1. initially bare rutile TiO2(110), after replacing 3.5 O per nm² by 2 F each, removal of one surface atom as TiF4(g), 1.15 nm² cell: r2SCAN+rVV10 (remark: not checked against measurements; an upper bound; sensitive to the slab's thickness) lowest-energy removal cost among the sites examined, any ligands taken off the surface 4.17 eV
2. silicon (110), monolayer hydrogen-terminated (one H per top Si atom), after 4.8 H per nm² are replaced by bromine, removal of one surface atom as SiBr2(g), surface area of 1.25 nm² per cell: r2SCAN+rVV10 (remark: not checked against measurements; an upper bound) lowest-energy removal cost among the sites examined, any ligands taken off the surface 5.19 eV
3. initially bare Ru(0001), after adsorbing 23.8 O per nm², removal of one surface atom as RuO(g), 0.76 nm² cell: rev-vdW-DF2//r2SCAN+rVV10 (remark: not checked against measurements; a rebuilt layer, which a real surface needn't reach; an upper bound; r2SCAN+rVV10's magnetism here may be an artefact) lowest-energy removal cost among the sites examined, any ligands taken off the surface 5.91 eV
4. initially bare InP(110), after adsorbing 4.1 HCl per nm², removal of one surface atom as PCl3(g), 1.47 nm² cell: HSE06//r2SCAN+rVV10 (remark: not checked against measurements; an upper bound) lowest-energy removal cost among the sites examined, any ligands taken off the surface 5.35 eV
5. clean Cu(110) surface after uptake of 16.7 F atoms/nm², removal of one surface atom as CuF2(g), surface area of 0.72 nm² per cell: r2SCAN+rVV10 (remark: not checked against measurements; a rebuilt layer, which a real surface needn't reach; an upper bound) lowest-energy removal cost among the sites examined, any ligands taken off the surface 3.25 eV
6. H-capped Si0.5Ge0.5(100)-(2×1) (one H per dimer atom) after uptake of 2.4 HF per nm², removal of one surface atom as GeH2(g), surface area of 1.23 nm² per cell: rev-vdW-DF2//r2SCAN+rVV10 (remark: not checked against measurements; a rebuilt layer, which a real surface needn't reach; an upper bound; one random arrangement of the alloy) lowest-energy removal cost among the sites examined, any ligands taken off the surface 2.74 eV
7. initially clean α-Al2O3(0001) surface after adsorption of 15.3 HF molecules per nm², removal of one surface atom as AlF3(g), surface area of 1.37 nm² per cell: HSE06//r2SCAN+rVV10 (remark: not checked against measurements; a rebuilt layer, which a real surface needn't reach; an upper bound) lowest-energy removal cost among the sites examined, any ligands taken off the surface 4.71 eV
8. HF-exposed a-HfO2 (initially 6.7 OH/nm²), HF uptake 6.7 nm⁻², removal of one surface atom as HfF4(g), surface area of 1.20 nm² per cell: RPBE//r2SCAN+rVV10 (remark: not checked against measurements; a rebuilt layer, which a real surface needn't reach; an upper bound; one patch of a glass that a learned potential made) lowest-energy removal cost among the sites examined, any ligands taken off the surface 3.04 eV
9. HCl-dosed SiO2 (0001) surface (α-quartz, initially 9.7 geminal Si-OH per nm²) after adsorption of 5.6 HCl per nm², removal of one surface atom as SiCl4(g), surface area of 1.44 nm² per cell: rev-vdW-DF2//r2SCAN+rVV10 (remark: not checked against measurements; an upper bound) lowest-energy removal cost among the sites examined, any ligands taken off the surface 3.23 eV
10. initially unpassivated, dimerized diamond (100) in the symmetric (2×1) structure, after adsorbing 7.9 fluorine atoms per nm², removal of one surface atom as CF2(g), surface area of 1.01 nm² per cell: RPBE//r2SCAN+rVV10 (remark: not checked against measurements; an upper bound; r2SCAN+rVV10's magnetism here may be an artefact) lowest-energy removal cost among the sites examined, any ligands taken off the surface 7.22 eV
11. initially clean wurtzite ZnO(10-10) surface after adsorption of 11.9 H atoms per nm², removal of one surface atom as H2O(g), surface area of 1.34 nm² per cell: rev-vdW-DF2//r2SCAN+rVV10 (remark: not checked against measurements; an upper bound) lowest-energy removal cost among the sites examined, any ligands taken off the surface 1.40 eV
12. initially bare a-InGaZnO4 with 7.7 HCl adsorbed per nm², removal of one surface atom as H2O(g), surface area of 1.16 nm² per cell: HSE06//r2SCAN+rVV10 (remark: not checked against measurements; a rebuilt layer, which a real surface needn't reach; an upper bound; one patch of a glass that a learned potential made) lowest-energy removal cost among the sites examined, any ligands taken off the surface 1.44 eV